According to r2SCAN, Y3Ni7Zn2 (R-3m) has a volume of 14.7 Å³/atom.